Simulation summary

* CoPtSi4 [R-3m]: DFT (r2SCAN) field gradient Vzz (Pt) 7.90 ×10²¹ V/m², field gradient's asymmetry (Pt) 0.00
* Ca2CrNbO6 (calcium chromium niobium oxide) [No. 14]: r2SCAN+U best other order less best altermagnet 0.2 meV per magnetic atom
* CrPd5Au2 [I4/mmm]: DFT (r2SCAN) quadrupole coupling size (Au) 126 MHz, highest NQR line (Au) 63.4 MHz
* fergusonite LuNbO4 [C2/c], F on O's site, site 8f at 0.17 0.29 0.66, in the growth that favours it most: r2SCAN with HSE06 band edges (remark: further charges may be stable) formation energy with Fermi level in mid gap -0.61 eV
* Na3IrCl6 (sodium iridium chloride) [No. 14], Ir-193 Moessbauer spectrometry: DFT (r2SCAN) quadrupole splitting (Ir) -0.20 mm/s, field gradient Vzz (Ir) -1.21 ×10²¹ V/m², field gradient's asymmetry (Ir) 0.63
* AuTi4N2S [No. 187], Au-197 Moessbauer spectrometry: DFT (r2SCAN) quadrupole splitting (Au) -3.88 mm/s, field gradient Vzz (Au) -36.6 ×10²¹ V/m², field gradient's asymmetry (Au) 0.00
* CrPt2Cu intermetallic [No. 139]: r2SCAN + SOC magnetic anisotropy constant 3.96 MJ/m³, magnetic anisotropy energy 1.4 meV per magnetic atom
* Fe2CuGa [I4/mmm]: r2SCAN + SOC orbital moments (spins along c, Fe) 0.046 μB, orbital moments (spins along c, Ga) 0.000 μB, orbital moments (spins along a, Fe) 0.054 μB, orbital moments (spins along a, Ga) -0.002 μB
* rhombohedral GeTe(11-20) covered by δ-Ni2Si(001): r2SCAN+rVV10 with HSE06 band edges (remark: this method failed a lab check: a barrier's change between two metals on one substrate) hole barrier -0.12 eV
* HfMnPt6 intermetallic [No. 123]: r2SCAN + SOC magnetic anisotropy constant -1.69 MJ/m³
* glassy SbSe (atomic ratio Sb:Se = 33:67): r2SCAN+rVV10 electronic dielectric constant 9.79, static dielectric constant 22.4
* La3CuO2S3 [No. 62], S on the O site, 4c position, (x, y, z) = (0.23, 0.25, 0.99), growth chemical potentials minimizing the defect's E_form: r2SCAN with HSE06 band edges formation energy with Fermi level at valence band top (charge +1) 1.33 eV, formation energy with Fermi level at valence band top (charge 0) 1.35 eV